{"compound": "VTaC2", "space_group": "P-6", "method": "MACE-MPA-0 (machine-learned potential)", "B0 [GPa]": 234}
{"compound": "monoclinic NiP2", "space_group": "C2/c", "system": "+0.8% biaxial strain in the (100) plane", "method": "LDA", "remark": "doubtful: the k-points may have missed a band edge, or a crossing of bands", "computed minimum direct band gap [eV]": 0.439, "measured": "unstrained NiP2 (C2/c): optical gap = 0.73 eV (300 K, direct)"}
{"compound": "TiTaCoAl5 intermetallic", "space_group": "P4/mmm, no. 123", "method": "r²SCAN", "ΔHf [eV per atom]": -0.2}
{"compound": "Li9Ge4 (lithium germanide)", "space_group": "P6_3/mmc, no. 194", "system": "shear strain of +1.12% between the [1-100] and [11-20] directions", "method": "PBE", "density of electronic states g(E) within roughly 0.4 eV on either side of the Fermi level [states/eV per atom]": 0.206, "E(ε) − E(0) [meV per atom]": 0.151, "σ_shear [GPa]": 0.291}
{"compound": "Br2Cl3F3", "space_group": "Cm, no. 8", "method": "PET-MAD-S 1.6+D3(BJ) (machine-learned potential)", "ΔHf [eV per atom]": -0.6}
{"compound": "BaPbHf2O6 (barium lead hafnium oxide)", "space_group": "P4/mmm, no. 123", "method": "PET-OMAD-S (machine-learned potential)", "average volume per atom [A^3/atom]": 14}
{"compound": "hcp Lu", "system": "-2.25% strain along the [0001] axis, no transverse cell relaxation", "method": "PBE", "remark": "doubtful", "E(ε) − E(0) [meV per atom]": 5.180}
{"compound": "Na3AgS2 (sodium silver sulfide)", "space_group": "Ibam, no. 72", "system": "+1% biaxial strain in (001), no Poisson relaxation", "method": "PBEsol", "remark": "without LO-TO splitting", "ω_max(Γ) [cm-1]": 314}
{"compound": "CoPt3Al6 intermetallic", "space_group": "P3m1, no. 156", "method": "SevenNet-0 (machine-learned potential)", "polycrystalline shear modulus in the Voigt-Reuss-Hill approximation [GPa]": 33.59, "Young's modulus (Voigt–Reuss–Hill average) [GPa]": 92.97, "elastic constant C11 [GPa]": 184.4, "elastic constant C12 [GPa]": 116.6, "elastic constant C13 [GPa]": 101.2, "elastic constant C33 [GPa]": 195.6}
{"compound": "HfVSe4 (hafnium vanadium selenide)", "space_group": "P-3m1, no. 164", "method": "MACE-MPA-0 (machine-learned potential)", "remark": "doubtful: it includes the strain energy of another functional's geometry", "ΔHf [eV per atom]": -1.0}
{"compound": "CuSnF6 (copper tin fluoride)", "space_group": "R-3, no. 148", "system": "+1% [0001] uniaxial strain", "method": "PBE", "density of electronic states g(E) within roughly 0.2 eV on either side of the Fermi level [states/eV per atom]": 0.514, "DOS spin polarization near EF [%]": -100, "highest spin moment of any atom [Bohr magnetons]": 0.756}
{"compound": "OsPBi", "space_group": "Pmn21", "method": "PBEsol", "remark": "doubtful", "density of electronic states g(E) within roughly 0.2 eV on either side of the Fermi level [states/eV per atom]": 0.146}
{"compound": "Sn2TiS5Se", "space_group": "P3m1", "method": "HSE06", "remark": "doubtful: the step to a band edge, which was taken from another method's bands, may not hold here", "computed minimum direct band gap [eV]": 0.888}
{"compound": "TiGe2O6", "space_group": "C2, no. 5", "system": "+2.25% (001) biaxial strain", "method": "PBEsol", "E(ε) − E(0) [meV per atom]": 1.712, "mean in-plane normal stress in the tension-positive convention [GPa]": 0.989}
{"compound": "SnO (tin oxide)", "system": "2D slab", "method": "r²SCAN", "ionization potential [eV]": 5.8}
{"compound": "CoCrS2Br2", "system": "2D slab", "method": "PBEsol", "net spin moment [Bohr magnetons per atom]": 0.5}